Calculated properties

1. amorphous multicomponent oxide with In, Ga and Zn cations in a mole ratio of 1:3:2, O atom (bonded to 2 Ga and 2 Zn at 1.83 to 2.24 Å), non-defective cell, melt-quench realization 8: r2SCAN with semicore states (remark: such values missed their lab check; a learned potential made the glass) ¹⁷O quadrupolar coupling constant C_Q 2.72 MHz
2. amorphous oxide of In and Ga in the atomic ratio 2:1, O atom (neighbours Ga at 1.90 Å (which has 3 O), In at 2.19 Å (6 O), In at 2.30 Å (6 O), In at 2.34 Å (5 O); 2.59 Å from the defect) at an O vacancy holding one H (charge +1; as H on metal; the missing O was bonded to 2 In and 1 Ga; nearest metals Ga at 1.9 Å, In at 2.1 Å, In at 2.2 Å, In at 3.4 Å and In at 3.6 Å): r2SCAN (remark: such values missed their lab check; a learned potential made the glass) ¹⁷O quadrupolar coupling constant C_Q -2.18 MHz, asymmetry parameter of the nuclear quadrupole interaction 0.53
3. amorphous SiO2 with 4.1 OH per nm², band of the antisymmetric Si-O stretch of O bonded to two Si (one mode per cell) at the reacting site after the step O-H* + SiH3(NiPr2) → O-SiH3* + HNiPr2, 1.5 nm² cell: rev-vdW-DF2 (remark: not checked against measurements; one small patch, and a learned potential made the glass; the product may have lower forms) IR band intensity per simulation cell (electric field along the surface normal) 120 km/mol
4. amorphous oxide of In and Ga in the atomic ratio 1:5, O atom (bonded to 2 In and 1 Ga; 3.48 Å from the defect) at interstitial H (charge +1; as a hydroxyl; nearest metals Ga at 2.3 Å, Ga at 2.5 Å, Ga at 2.7 Å, In at 2.9 Å and In at 3.1 Å): LAK on r2SCAN geometries (remark: such values missed their lab check; a learned potential made the glass) ¹⁷O quadrupolar coupling constant C_Q 5.73 MHz
5. clean AlAs(001)-c(4×4)β surface, neutral C atom on As's site, cell cross-section 1.28 nm² parallel to the surface: r2SCAN+rVV10 (remark: this method missed its lab check; a carrier lies partly on the slab's underside; may include the trapping of the dopant's carrier) ΔE<sub>seg</sub> from layer 8 to the top layer (negative values favour segregation) 0.69 eV, segregation energy from the eighth atomic layer to the second atomic layer (a fourfold site next to two anions) (negative if favourable) -0.01 eV, segregation energy from the eighth atomic layer to the second atomic layer (a threefold site next to one anion) (negative if favourable) 0.10 eV, energy of segregation from the 8th to the 4th atomic layer (negative when favoured) -0.66 eV, segregation energy from the eighth atomic layer to the sixth atomic layer (negative if favourable) 0.00 eV
6. 4H-SiC (space group P63mc), Mg on Si's site next to a vacancy of C, 4H polytype, charge -2, on the C site with 4 Si at 1.88 to 1.90 Å and the Si site with 4 C at 1.88 to 1.89 Å: r2SCAN (remark: the vacancy's electrons may be shared out unevenly) average net Bader charge of 4 silicon atoms at a distance of 3.2 Å from the defect centre 2.74 e, average net Bader charge of 2 carbon atoms at a distance of 3.8 Å from the defect centre -2.73 e
7. gas-phase proton-transfer reaction VCl<sub>4</sub> + H<sub>2</sub>O<sub>2</sub> → V(OOH)Cl<sub>3</sub> + HCl: transition-state theory with Eckart tunneling on PBE0-D3(BJ)//ωB97X-D3(BJ) (remark: the same calculation in ωB97M-V missed its lab check on rates) log10(k<sub>∞</sub>/cm³ molecule⁻¹ s⁻¹) at 100 °C -17.0, log10(k<sub>∞</sub>/cm³ molecule⁻¹ s⁻¹) at 200 °C -16.5, log10(k<sub>∞</sub>/cm³ molecule⁻¹ s⁻¹) at 300 °C -16.0, log10(k<sub>∞</sub>/cm³ molecule⁻¹ s⁻¹) at 400 °C -15.7
8. gaseous CoOBr, name: bromooxocobalt: G0W0@ωB97X-D3(BJ)//ωB97X-D3(BJ) (remark: not checked against measurements) vertical ionization energy from occupied level 13 (counted from the HOMO, degenerate levels as one) 16.3 eV, vertical ionization energy from occupied level 14 (counted from the HOMO, degenerate levels as one) 23.8 eV, vertical ionization energy from occupied level 15 (counted from the HOMO, degenerate levels as one) 27.8 eV, vertical ionization energy from occupied level 16 (counted from the HOMO, degenerate levels as one) 30.2 eV
9. interstitial In near the interface of amorphous HfO2 on amorphous In3GaZn2O8, 0.7 Å into the amorphous In3GaZn2O8 from interface 1, bonded to 5 O at charge +3, bonded to 1 Hf + 3 O + 1 Zn at charge +1: r2SCAN (remark: one site in one model; a metastable level in HSE06; the glass itself may hold the carrier; the same calculation in HSE06 missed its lab check) (+2/+1) charge transition level above the a-In<sub>3</sub>GaZn<sub>2</sub>O<sub>8</sub> VBM 1.02 eV
10. Si (space group Fd-3m), cleavage fracture along a (111) sheet of Fe_i defects, Fe coverage 1.95 atoms nm⁻² or 1 per 4 primitive 1×1 cells, no net cell charge, cleavage through a 2.36 Å interlayer gap: r2SCAN+rVV10 on r2SCAN geometries (remark: not checked against measurements) change in unrelaxed cleavage energy per Fe atom with respect to the pristine crystal -0.86 eV, maximum traction under rigid separation (estimated at the r2SCAN peak-traction opening) 20.2 GPa, estimated change in peak cohesive stress (σ<sub>max</sub> − σ<sub>max</sub>,pure)/σ<sub>max</sub>,pure at the r2SCAN peak-traction opening -11.2 %
11. gas-phase protolysis Ni(CH2CHCH2)Cp + HBr → NiCpBr + CH3CHCH2: r2SCAN-D4//ωB97X-D3(BJ) (remark: the same calculation in ωB97M-V missed its lab check on activation energies) ΔH‡(298 K) relative to separated reactants on the triplet surface 79.2 kJ/mol
12. SiO<sub>2</sub> on Si<sub>0.75</sub>Ge<sub>0.25</sub>(001) pseudomorphic to Si, Si atom (bonded to 1 H at 1.70 Å, 3 Si at 2.32 to 2.33 Å and 1 Ge at 2.56 Å; bonded to the added H; 7.7 Å into the Si0.75Ge0.25 from the interface) at interstitial H (charge -1; 8.7 Å into the Si0.75Ge0.25 from the interface) in a stack: HSE06 ΔSCF (remark: atoms' shifts narrowly missed their lab check; one small model of the interface; the alloy is an ordered stand-in; the frozen core made Si's shifts 12% too large in test molecules) ΔE<sub>B</sub>(Si 2p) with respect to the mean E<sub>B</sub> inside the Si<sub>0.75</sub>Ge<sub>0.25</sub> without the defect -0.49 eV
13. amorphous Ga<sub>2</sub>O<sub>3</sub> (a-Ga<sub>2</sub>O<sub>3</sub>), O atom (bonded to 4 Ga; 3.93 Å from the defect) at an O vacancy (charge +2; the missing O was bonded to 3 Ga; nearest metals Ga at 2.1 Å, Ga at 2.1 Å, Ga at 2.2 Å, Ga at 3.1 Å and Ga at 3.1 Å): r2SCAN (remark: such values missed their lab check; a learned potential made the glass) ¹⁷O quadrupolar coupling constant C_Q 2.00 MHz, asymmetry parameter of the nuclear quadrupole interaction 0.86
14. amorphous In-Ga-Zn oxide (In:Ga:Zn = 2:1:1), O atom (neighbours Zn at 1.90 Å (which has 4 O), Zn at 1.96 Å (4 O), Zn at 1.97 Å (3 O), In at 2.19 Å (6 O); H at 2.14 Å; 2.02 Å from the defect) at an O vacancy with one H 3.1 Å away (charge -1; as H on metal; the missing O was bonded to 1 Ga and 2 Zn; the metals nearest to the vacant site are Zn at 1.6 Å, Ga at 1.6 Å, Zn at 2.2 Å, Zn at 2.6 Å and In at 3.3 Å): LAK on r2SCAN geometries (remark: such values missed their lab check; a learned potential made the glass; the structure isn't a minimum in HSE06; it may ionize in a larger cell; metals trap two of the electrons, and in HSE06 such forms are almost never as stable as charge +1) ¹⁷O quadrupolar coupling constant C_Q 2.64 MHz, asymmetry parameter of the nuclear quadrupole interaction 0.69
15. HfNI<sub>3</sub>(ads) on HfN(100) with Hf/N termination: optB88-vdW//rev-vdW-DF2 (remark: the same calculation in rev-vdW-DF2 missed its lab check) formation energy (reference phases: Hf(s), HI(g), NH<sub>3</sub>(g), H<sub>2</sub>(g)) -8.85 eV
16. gas-phase ion-pair formation e⁻ + Mg(OH)(acac) → Mg(acac)⁺ + OH⁻ + e⁻, acac: acetylacetonato: B2GP-PLYP-D3(BJ)//ωB97X-D3(BJ) (remark: not checked against measurements) reaction threshold energy from thermochemistry at 0 K 9.10 eV
17. amorphous Ga-Zn oxide (Ga:Zn = 5:1), Ga atom (bonded to 4 O; to 5 O without the defect; 3.66 Å from the defect) at an O vacancy (charge 0; the missing O was bonded to 3 Ga and 1 Zn; nearest metals Ga at 1.4 Å, Ga at 1.8 Å, Zn at 2.6 Å, Ga at 2.8 Å and Ga at 3.5 Å): HSE06 on r2SCAN geometries (remark: such values missed their lab check; a learned potential made the glass; includes a lasting rearrangement of the glass) ⁷¹Ga quadrupolar coupling constant C_Q -23.2 MHz
18. amorphous oxide of In and Zn in the atomic ratio 1:2, Zn atom (bonded to 4 O; 2.72 Å from the defect) at an O vacancy holding one H (charge +1; as H on metal; the missing O was bonded to 3 Zn; nearest metals Zn at 1.7 Å, Zn at 1.8 Å, Zn at 2.7 Å, Zn at 2.9 Å and Zn at 3.2 Å): LAK on r2SCAN geometries (remark: such values missed their lab check; a learned potential made the glass) nuclear quadrupole coupling constant C_Q of ⁶⁷Zn 31.1 MHz
19. Al<sub>2</sub>O<sub>3</sub>-on-GaN heterostructure with (0001) substrate orientation, O atom (bonded to 3 Al at 1.82 to 1.88 Å; 4.3 Å from the defect's centre; 4.4 Å into the amorphous Al2O3 from the interface at the N face (000-1) of GaN) at interstitial H (charge +1; 2.6 Å into the amorphous Al2O3 from the interface at the Ga face (0001) of GaN) in a stack: r2SCAN ΔSCF on HSE06 geometries (remark: atoms' shifts narrowly missed their lab check; one small model of the interface; the glass has partly ordered) O 1s chemical shift relative to the same atom in the absence of the defect 0.30 eV
20. the reaction 2 CoCp(CO)2(g) + 1/2 Si2Cl6(g) + 5/2 H2(g) → Co2Si(s) + 2 CpH(g) + 4 CO(g) + 3 HCl(g): optB88-vdW//rev-vdW-DF2 (remark: this method missed its lab check, putting depositions too far uphill) electronic contribution to the reaction energy 4.50 eV, thermodynamic driving force as ΔG of reaction at 200 °C, each gas at 1 bar 1.48 eV, thermodynamic driving force as ΔG of reaction at 300 °C, each gas at 1 bar 0.88 eV, thermodynamic driving force as ΔG of reaction at 400 °C, each gas at 1 bar 0.29 eV
21. ZnGaInO<sub>4</sub> (space group P2/m), Al replacing Zn next to a missing In atom, ordered-cation cell, In site, coordination number 6 (O), d<sub>avg</sub> = 2.19 Å, M = 2 μB (q = 0), M = 1 μB (q = -1): HISS (remark: one charge is never the lowest (negative U); the same atoms are lower as another defect; the spin is unsure; such barriers missed their lab check, and real ones can be far lower) Marcus barrier for conduction-band electron capture by the 0 charge state 0.23 eV, classical hole trapping barrier from configuration-coordinate potential energy curves, defect charge -1 before capture 0.00 eV, non-radiative hole-capture barrier by Marcus theory, starting from charge state -1 0.00 eV
22. aqueous conversion of [NbO(C10H13N2O8)(H2O)] (distorted pentagonal bipyramidal, singlet, ligand bound by 2 amine N and 3 carboxyl O, protonated at carboxyl O) to [Nb(C10H12N2O8)(OH)] (pentagonal bipyramidal, singlet, ligand bound by 2 amine N and 4 carboxyl O), balanced by liquid water; ligand, in any protonation state: ethylenediaminetetraacetate: LC-ωPBE-D3(BJ)/SMD//B3LYP-D4 with no outer waters (remark: not checked against measurements) standard Gibbs free energy change at 25 °C -13.5 kJ/mol
23. AlCl3* → AlCl2* + Cl* on Al-terminated Al3Ta(110) with 17.2 Al/nm² preadsorbed, A = 1.4 nm²: harmonic transition-state theory on optB88-vdW//rev-vdW-DF2 (remark: the same calculation in rev-vdW-DF2 missed its lab check on clean surfaces' barriers; the saddle has no imaginary mode on a rigid slab; may be too fast, as any rise to the separated fragments isn't counted) log10 k<sub>fwd</sub> (s⁻¹) at 200 °C 10.9, log10 k<sub>fwd</sub> (s⁻¹) at 300 °C 11.3, log10 k<sub>fwd</sub> (s⁻¹) at 400 °C 11.5, log10 of the reaction probability per incident gas molecule at 300 °C 0.0
24. HfO<sub>2</sub> on InGaZn<sub>4</sub>O<sub>7</sub> (both amorphous), O atom (bonded to 3 Hf at 1.96 to 2.17 Å; 3.1 Å from the defect's centre; 5.8 Å into the amorphous HfO2 from the other interface) at an O vacancy (charge +2; 3.7 Å into the amorphous HfO2 from the interface) in a stack: HSE06 ΔSCF (remark: atoms' shifts narrowly missed their lab check; one small model of the interface; includes a wider rearrangement of the stack; atoms move off their sites; the defect has rebonded away from its first site) O 1s core-electron binding energy shift (ΔCEBE), zeroed at the interior average of the amorphous HfO<sub>2</sub> film without the defect 0.12 eV
25. bare Ru(0001), band of the symmetric Ru-Si stretch of Si bonded to three Ru (one mode per cell) at the reacting site after the step SiH2* → SiH* + H* (earlier: SiH4 dissociates at its bond to H, then the fragment gives H to the face), 1.0 nm² cell: rev-vdW-DF2 (remark: such values missed their lab check in r2SCAN+rVV10; one H had left the Si atom beforehand, which the equation doesn't show; the product may have lower forms) harmonic frequency 362 cm^-1
26. pristine Au(111), ordered monolayer of the carboxylic acid C7H6O2 (R-COOH → RCOO* + ½ H2, R = phenyl), coverage 3.43 molecules nm⁻², 1 per surface cell: optB88-vdW on rev-vdW-DF2 geometries (remark: not checked against measurements; noisy by about 0.05 eV; without the herringbone reconstruction) substrate work function before coating 5.49 eV
27. gas-phase dissociation SbH2(NHtBu)⁺ → SbH2 + NHtBu⁺ (rearranged): ωB97M-V//ωB97X-D3(BJ) (remark: not checked against measurements; the ion is at best metastable) ΔE<sub>diss</sub>(0 K) -0.58 eV
28. HfO<sub>2</sub>(001) (monoclinic, clean surface), surface Hf atom (bonded to 4 O and 2 H, and to Si of the adsorbate; 0.8 Å below the adsorbate-free surface's top heavy atom) beside intact adsorbed Si2H6, surface coverage 0.95 nm⁻²: r2SCAN ΔSCF on r2SCAN+rVV10 geometries (remark: its lab check passed, but had no case like this; the surface is metastable, as it has a lower form; at best metastable, as a reacted form is lower; a bond of the surface opens; less sure for a transition metal in a compound) Hf 4f7/2 binding energy shift relative to the substrate peak -0.18 eV, initial-state contribution to the substrate-referenced hafnium 4f7/2 binding-energy shift -0.21 eV, relaxation contribution to the Hf 4f7/2 chemical shift with respect to the substrate peak 0.03 eV
29. amorphous oxide of In and Zn in the atomic ratio 1:3, O atom (bonded to 4 Zn; 2.91 Å from the defect) at an O vacancy holding one H (charge -1; as H on metal; the missing O was bonded to 2 In and 1 Zn; nearest metals Zn at 1.9 Å, In at 2.1 Å, In at 2.2 Å, Zn at 2.6 Å and Zn at 2.9 Å): LAK on r2SCAN geometries (remark: such values missed their lab check; a learned potential made the glass; it may ionize in a larger cell; metals trap two of the electrons, and in HSE06 such forms are almost never as stable as charge +1) ¹⁷O quadrupolar coupling constant C_Q -2.68 MHz
30. an O vacancy with added 2 H near the interface of La-doped HfO2/SiO2 on Si(001), 0.2 Å into the amorphous HfO2 from interface 2, the first interface of SiO2 with HfO2: HISS (remark: one site in one model; a metastable level in HSE06; the same calculation in HSE06 missed its lab check) E<sub>t</sub> − E<sub>v</sub> (+1/0), Si 0.01 eV
31. β-Si3N4(0001) with 6.0 NH2 and 6.0 NH per nm², band of the antisymmetric N-H stretch of NH2 bonded to Hf (2 modes per cell) at the reacting site after the step N-Hf(NH2)(NMe2)2* + NH3 → N-Hf(NH2)2(NMe2)* + HNMe2 (earlier: Hf(NMe2)4 binds at N-H and loses NMe2 as HNMe2, then NH3 replaces the grafted group's NMe2 with NH2, releasing HNMe2), 1.5 nm² cell: rev-vdW-DF2 (remark: the product may have lower forms) average length of the stretching bonds 1.022 Å
32. Ag atom occupying an Ta site in amorphous TaC, arithmetic mean over sites: PBEsol on r2SCAN geometries (remark: not checked against measurements; a learned potential made the glass; some hops differ from the host atom's; only 2 sites gave a value; sites were chosen for an easy hop of the host's atom) binding energy to a neighboring Ta vacancy (positive = attractive) 0.04 eV